First-principles data

HSE06 run on SiO₂/4H-SiC structure with polar interfaces, C atom (bonded to 3 Si at 1.78 Å; 2.0 Å from the defect's centre; 3.2 Å into the 4H-SiC from the interface at the C face (000-1) of 4H-SiC) at a Si vacancy (charge -3; spin moment 1 μB; 3.8 Å into the 4H-SiC from the interface at the C face (000-1) of 4H-SiC) in a stack (remark: one small model of the interface) finished: intrinsic-atomic-orbital (IAO) charge of C (ground state) = -1.18 e